Computed values

In5SnSb3Te (P1), (2-10) surface by HSE06, as a correction to r2SCAN+rVV10 => ionization potential from the HSE06 hybrid functional 4.73 eV, HSE06 electron affinity of the most stable surface 4.20 eV
La2CoGaO6 (R-3), (11-20) surface plane by HSE06, as a correction to r2SCAN+rVV10 => ionization potential from the HSE06 hybrid functional 7.26 eV, EA (HSE06) 3.56 eV
Zn2GeTe4 (I-42m), (100) surface by HSE06, as a correction to r2SCAN+rVV10 => ionization potential from the HSE06 hybrid functional 5.74 eV, EA (HSE06) 4.67 eV
Mg2HgTe3 (Cc), (010) surface by HSE06, as a correction to r2SCAN+rVV10 => ionization potential from the HSE06 hybrid functional 6.09 eV, HSE06 electron affinity of the most stable surface 4.01 eV